{"formula": "one nickel atom incorporated on the molybdenum sublattice of Mo3Si at 0.6 Å below the silicon-terminated (110) face", "xc": "RPBE on rescaled rev-vdW-DF2 geometries", "remark": "the same calculation in rev-vdW-DF2 missed its lab check on pure metals", "ΔE_subst with ferromagnetic Ni(s) as source and Mo(s) as sink [eV]": 0.44, "E_seg (vs. equivalent site 4.1 Å deep, negative when this site is preferred) [eV]": -0.65}
{"formula": "single F dopant replacing a host atom 5.2 Å under the Mo(111) surface", "case": "F moves off-site on relaxation", "xc": "r2SCAN+rVV10 on rescaled rev-vdW-DF2 geometries", "remark": "the same calculation in rev-vdW-DF2 missed its lab check on pure metals", "E_sub (F from HF(g) − ½H2(g), Mo to Mo(s)) [eV]": 3.85}